With r2SCAN meta-GGA, we obtain for H in an interstitial position in DyCu4Be [#187] (remark: 4f moments left out) a single-atom hydrogen binding energy in the host of 0.20 eV, a relaxation volume of one H interstitial of 2.1 Å³ and a Δμ_tot of the cell upon incorporation of a single H atom of 0.00 Bohr magnetons.